DFT results

- Na2Ir(OH)6 (P-1): r2SCAN+rVV10 maximum magnetic moment on an individual atom 0.49 μB, magnetisation μ0M 0.00 T, energy change from FM to the most stable non-FM ordering -1 meV per magnetic atom
- CaGd3Tb4N8 (Cmmm): DFT (r2SCAN) (remark: 4f moments left out) maximum magnetic moment on an individual atom 6.88 μB, magnetisation μ0M 0.97 T, modulus of the electron spin polarization P(EF) 90 %, energy change from FM to the most stable non-FM ordering 12 meV per magnetic atom
- diiron trioxide (Cmc2_1): r2SCAN+U maximum magnetic moment on an individual atom 3.63 μB, magnetisation μ0M 0.00 T, energy change from FM to the most stable non-FM ordering -334 meV per magnetic atom [measured: Fe2O3 (maghemite (γ)): saturation magnetisation 0.528 T; Fe2O3 (α, corundum, R-3c): ordered moment 5 μB (for Fe, approximate, neutron diffraction)]
- Zr5Bi3 (P63/mcm): r2SCAN+rVV10 (remark: the magnetic order is undecided) maximum magnetic moment on an individual atom 0.25 μB, magnetisation μ0M 0.08 T, modulus of the electron spin polarization P(EF) 18 %, energy change from FM to the most stable non-FM ordering 4 meV per magnetic atom
- MgNiTi4O10 (Pmma): hybrid DFT (HSE06) maximum magnetic moment on an individual atom 1.70 μB, magnetisation μ0M 0.00 T, energy change from FM to the most stable non-FM ordering -2 meV per magnetic atom
- BaHf3V8O24 (P-1): hybrid DFT (HSE06) (remark: the magnetic order is undecided) maximum magnetic moment on an individual atom 0.71 μB, magnetisation μ0M 0.14 T, energy change from FM to the most stable non-FM ordering 0.0 meV per magnetic atom
- CuZn36Se36 (P3m1): DFT (r2SCAN) (remark: the magnetic order is undecided) maximum magnetic moment on an individual atom 0.09 μB, magnetisation μ0M 0.00 T, modulus of the electron spin polarization P(EF) 48 %
- Pd29Se4 (P-42m): DFT (r2SCAN) (remark: the magnetic order is undecided) maximum magnetic moment on an individual atom 0.46 μB, magnetisation μ0M 0.15 T, modulus of the electron spin polarization P(EF) 58 %, energy change from FM to the most stable non-FM ordering 0.0 meV per magnetic atom
- Gd2VO2Se2 (R-3m): DFT (r2SCAN) maximum magnetic moment on an individual atom 6.86 μB, magnetisation μ0M 0.00 T, energy change from FM to the most stable non-FM ordering -25 meV per magnetic atom
- Ag2GaO3 (C2/m): DFT (r2SCAN) maximum magnetic moment on an individual atom 0.69 μB, magnetisation μ0M 0.00 T, energy change from FM to the most stable non-FM ordering -4 meV per magnetic atom
- CuMn14S14At (I-4): hybrid DFT (HSE06) maximum magnetic moment on an individual atom 4.31 μB, magnetisation μ0M 0.00 T, energy change from FM to the most stable non-FM ordering -107 meV per magnetic atom
- iron platinum (I4_1/amd): DFT (r2SCAN) maximum magnetic moment on an individual atom 3.29 μB, magnetisation μ0M 1.51 T, modulus of the electron spin polarization P(EF) 63 %, energy change from FM to the most stable non-FM ordering 49 meV per magnetic atom [measured: FePt (CuAuI type, P4/mmm): ordered moment 2.8 μB (for Fe, 300 K, ordered, moment parallel to c, neutron diffraction); FePt (L1_0, P4/mmm): saturation magnetisation 1.433 T (298 K)]
- KPa2P3 (P-3m1): DFT (r2SCAN) (remark: the magnetic order is undecided) maximum magnetic moment on an individual atom 0.08 μB, magnetisation μ0M 0.02 T, modulus of the electron spin polarization P(EF) 8 %, energy change from FM to the most stable non-FM ordering 1 meV per magnetic atom
- AlTi6O3 (P-3m1): DFT (r2SCAN) (remark: the magnetic order is undecided) maximum magnetic moment on an individual atom 0.34 μB, magnetisation μ0M 0.00 T, modulus of the electron spin polarization P(EF) 0.00 %, energy change from FM to the most stable non-FM ordering -3 meV per magnetic atom
- Ti3TlC (Pm-3m): DFT (r2SCAN) maximum magnetic moment on an individual atom 0.27 μB, magnetisation μ0M 0.00 T, modulus of the electron spin polarization P(EF) 0.00 %, energy change from FM to the most stable non-FM ordering -6 meV per magnetic atom
- Mg5Mn2Fe3H20 (R3): DFT (r2SCAN) maximum magnetic moment on an individual atom 3.84 μB, magnetisation μ0M 0.26 T, energy change from FM to the most stable non-FM ordering -42 meV per magnetic atom
- Cr8O21 (P-1): r2SCAN+U maximum magnetic moment on an individual atom 2.27 μB, magnetisation μ0M 0.00 T, energy change from FM to the most stable non-FM ordering -15 meV per magnetic atom
- ScWMn2 (Fm-3m): DFT-PBEsol maximum magnetic moment on an individual atom 0.41 μB, magnetisation μ0M 0.13 T, modulus of the electron spin polarization P(EF) 38 %, energy change from FM to the most stable non-FM ordering 5 meV per magnetic atom
- Ba2As (R3m): r2SCAN+rVV10 (remark: the magnetic order is undecided) maximum magnetic moment on an individual atom 0.05 μB, magnetisation μ0M 0.07 T, modulus of the electron spin polarization P(EF) 35 %
- Zr2Mn3Si (P6_3/mmc): DFT (r2SCAN) (remark: the magnetic order is undecided) maximum magnetic moment on an individual atom 3.25 μB, magnetisation μ0M 0.00 T, modulus of the electron spin polarization P(EF) 0.00 %, energy change from FM to the most stable non-FM ordering -46 meV per magnetic atom
- Cs5Na4Te4 (I4/mmm): r2SCAN+rVV10 maximum magnetic moment on an individual atom 0.09 μB, magnetisation μ0M 0.02 T, modulus of the electron spin polarization P(EF) 44 %
- manganese ditelluride (Pnnm): DFT (r2SCAN) maximum magnetic moment on an individual atom 4.35 μB, magnetisation μ0M 0.00 T, modulus of the electron spin polarization P(EF) 0.00 %, energy change from FM to the most stable non-FM ordering -105 meV per magnetic atom [measured: MnTe2 (cubic, Pa-3): ordered moment 5 μB (for Mn, 4.2 K)]
- Mn2Ti2F15 (P2_1): r2SCAN+U+rVV10 (remark: the magnetic order is undecided) maximum magnetic moment on an individual atom 3.26 μB, magnetisation μ0M 0.29 T, energy change from FM to the most stable non-FM ordering 0.0 meV per magnetic atom
- VSb4S8 (I-4m2): DFT (r2SCAN) (remark: the magnetic order is undecided) maximum magnetic moment on an individual atom 0.92 μB, magnetisation μ0M 0.03 T, modulus of the electron spin polarization P(EF) 100 %, energy change from FM to the most stable non-FM ordering 2 meV per magnetic atom